Computed values

When interstitial hydrogen near the interface between amorphous Al2O3 and the underlying amorphous InGa3Zn2O8 (within amorphous InGa3Zn2O8, 0.6 Å off interface 1, attached to 1 O in charge state q = +1, to 1 Zn in charge state q = -1) is calculated with TASK (remark: one site in one model; shallow levels aren't counted), the stable charge with the Fermi level at the VBM of amorphous InGa3Zn2O8 is 1 e and the stable charge with the Fermi level at the CBM of amorphous InGa3Zn2O8 is -1 e.